Computed values

Within r2SCAN+rVV10 shifted to the HSE06 gap, CaCl₆KPu [P-31c, No. 163] is found to have a zero-frequency electronic refractive index of 1.60, a high-frequency dielectric constant ε∞ of 2.57, a n(589 nm) of 1.62, a long-wavelength refractive-index anisotropy of 0.028, a birefringence at 589 nm of 0.030 and an Abbe number Vd of 54.